Computed values

Crystal & System & Functional & Remark & Quadrupole coupling eQVzz/h of ¹⁷O [MHz] \\
\hline
alpha-quartz silica & Ge incorporated on the Si sublattice adjacent to P incorporated on the Si sublattice (GeSi–PSi), charge 0, spin 1/2, about C1 symmetry, nucleus: O with 1 Si at 1.61 Å and 1 Ge at 1.83 Å, 1.83 Å from the atom with the most spin & DD-PBE0 on HSE06 geometries & this charge is never the stable one; the sign means little, as η is near 1 & -4.45 \\